According to r2SCAN meta-GGA, a Ga atom (bonded to 4 O at 1.82 to 1.88 Å) in low-density amorphous structure of InGaZnO$_4$ at 5.24 grams per cubic centimetre (non-defective cell, melt-quench realization 6) (remark: such values missed their lab check; a learned potential made the glass) has a quadrupole coupling C_Q of ⁷¹Ga of 11.5 MHz and a field-gradient asymmetry η of 0.69.